## InGa3P3As [R3m]
HSE06 results
lattice parameter a: 3.970 Å
lattice parameter c: 39.20 Å
density: 4.580 g cm⁻³
mean nearest-neighbor separation: 2.411 Å
smallest interatomic separation: 2.370 Å

## potassium hexafluoroplatinate(V) [#148]
r2SCAN results
electronic density of states near the Fermi level (within about 0.2 eV): 1.251 states/eV per atom

## FrSbO<sub>3</sub> [#148], Cl at the O position, on 1 of 18 sublattice sites
PBEsol results
lattice parameter a: 5.515 Å
lattice parameter c: 27.92 Å
average distance from the dopant site to its 2 nearest neighbors: 2.877 Å
lattice volume change on a per-atom basis: 6.720 %

## barium zinc aluminum germanide BaZn<sub>2</sub>AlGe [#107], (100) surface, 11.1 Å slab
HISS+SOC results
vacuum work function: 3.36 eV